First-principles data

- elementary step MoOCl3* → MoOCl2* + Cl* on H-covered Mo(110) with 10.7 preadsorbed H atoms per nm², 1.12 nm² cell: rev-vdW-DF2 (remark: the barrier may be too low, as DFT didn't follow the whole path) Mo-Cl distance in the transition state (breaking bond) 2.76 Å, magnitude of the transition state's imaginary frequency (rigid slab) 34 cm-1, net Bader charge on the adsorbate in the transition state -1.64 e, zero-point correction to the forward barrier -0.01 eV